We ran MACE-MPA-0 (machine-learned potential) on orthorhombic BaMnSnSb (space group Cmcm, orthorhombic) and found that its shear modulus (VRH average) is 14.90 GPa, its Young's modulus E in the Hill approximation is 39.65 GPa, its Poisson's ratio (Voigt–Reuss–Hill average) is 0.330, its polycrystalline longitudinal elastic wave velocity v$_{l}$ is 3.088 km s⁻¹, its S-wave velocity of the polycrystalline material is 1.554 km s⁻¹ and its Θ$_{D}$ (elastic) is 168.7 K.